Computed values

## trigonal As5P3 (P3m1, No. 156)
r2SCAN results
remark: doubtful: it includes the strain energy of another functional's geometry
ΔE_mix vs. P-3m1 P and P-3m1 As: 37.61 meV per atom